Crystal  Space group  System  Method  Remark  Result
AgRu(SO4)2  C2/m  (001) surface, ending in half a plane of Ag over O  r²SCAN  -  tensile surface stress τ averaged over in-plane directions -0.1 N/m
cubic ordered In0.25Ga0.75Sb(210)  P-43m, No. 215  top layer a half-occupied layer of Sb, then InGa and, on the other side, top layer a half-occupied layer of Sb, then Sb and 2 Ga  r²SCAN+rVV10  -  mean surface energy γ 0.80 J/m^2; average isotropic surface stress (positive = tensile) 1.3 N/m
B82-Zr2Al  P63/mmc  dilute Fe solute  r²SCAN  it replaces Al  dissolution enthalpy under solute-saturated conditions 0.87 eV; volume change ΔV -2.8 Å³ per solute atom; magnetic moment of the solute atom 2.8 μB
rhombohedral magnesium tungsten oxide (Mg3WO6)  R-3, No. 148  W vacancy defect (Vac_W), crystallographic site 3b, atomic coordinates (0, 0, 0.5)  r²SCAN with HSE06 band edges  -  unpaired electron number in the q = -4 state 2; unpaired electron number in the q = -5 state 1; unpaired electron number in the q = -6 state 0.00
orthorhombic Sr3TeS2  Immm, No. 71  Cl-for-S substitution (Cl_S)  HSE06  -  (+/0) charge transition level above the VBM 2.61 eV; (+/0) charge transition level below the CBM 0.04 eV
diamond-cubic Ge  -  defect pair of a substitutional In impurity and a substitutional Sb impurity (In_Ge–Sb_Ge)  r²SCAN  -  ΔE relative to the closest pair (lowest found, q = 0, d = 4.01 Å) 0.20 eV; ΔE relative to the closest pair (lowest found, q = 0, d = 4.71 Å) 0.21 eV; ΔE relative to the closest pair (lowest found, q = 0, d = 5.68 Å) 0.25 eV
monoclinic Ag2HgGeTe2S2  C2, No. 5  Ge vacancy defect (Vac_Ge)  r²SCAN+rVV10 with HSE06 band edges  -  unpaired electron number in the q = +2 state 0.00; unpaired electron number in the q = 0 state 0.00; unpaired electron number in the q = -1 state 1
Y3CuSiS7  P63  Cu on Si's site  r²SCAN with HSE06 band edges  further charges may be stable  unpaired electron number in the q = +1 state 2; unpaired electron number in the q = 0 state 1; unpaired electron number in the q = -1 state 2; unpaired electron number in the q = -2 state 1; unpaired electron number in the q = -3 state 0.00
bixbyite In2O3  Ia-3, No. 206  defect pair of a C-for-O substitution and an interstitial H atom (C_O–H_i)  r²SCAN  the host may rearrange around C_O–H_i(+5); C_O–H_i(+5) may not be converged  metastable (6+/5+) charge transition level above the VBM 0.02 eV; metastable (5+/4+) charge transition level above the VBM 1.19 eV
Rb2Bi2(SeO3)3F2  Cm  Rb on Bi's site, site 2a at 0.71 0 0.18, in the growth that favours it most  r²SCAN with HSE06 band edges  further charges may be stable  energy of formation for net charge -1 with the electron chemical potential at the VBM 2.95 eV; energy of formation for net charge -2 with the electron chemical potential at the VBM 4.29 eV
tetragonal intermetallic Gd2Cu2In(110)  P4/mbm, No. 127  top layer a half-occupied layer of In, then Gd  r²SCAN  -  vertical relaxation of surface indium (negative towards the centre of the slab) -0.22 angstrom
monoclinic SrTeO3·H2O(110)  P21/c, No. 14  top layer Te, then H, from the bulk band edges  r²SCAN+rVV10  -  conduction band minimum below the vacuum level 1.92 eV